## Ag8GaAl2 in P21/m, (115) surface
r2SCAN results
surface energy per unit area: 0.98 J m-2